compound & space group & functional & remark & highest optical phonon frequency at Γ [cm⁻¹] \\
\hline
orthorhombic Be1 S2 Se2 Zn3 & Cmm2 & PBEsol & without LO-TO splitting & 485 \\